Computed values

Compound, Space group, Theory, Band gap E_g neglecting spin-orbit coupling (r2SCAN) [eV], experimental value
lithium gallium nitride (Li3GaN2), Ia-3, r²SCAN, 3.07, band gap = 4.15 eV (cubic)
In2TiO5, Pnma, r²SCAN, 2.75, -
Y3O8Se2Cl, Pnma, r²SCAN, 4.83, -
U3ThTl2O12, R-3m, r²SCAN, 2.18, -
MgIn2S4, P-1, r²SCAN, 2.16, -
BaAsH, P21/m, r²SCAN, 0.80, -
CaSr5Br12, C2/m, r²SCAN, 5.04, -
sodium pentasulfide (Na2S5), Pnma, r²SCAN, 2.00, -
K2SnBr4, P21212, r²SCAN, 2.58, -
YMoN3, C2/c, r²SCAN, 2.32, -
Ca2FeH6, Fm-3m, r²SCAN, 2.05, -
Mg5SeS4, I4/mmm, r²SCAN, 3.22, -